Simulation summary

ZnSnN2 (Pca21), (100) surface, 14.8 Å film
functional: r2SCAN meta-GGA
E_vac − E_VBM: 5.15 eV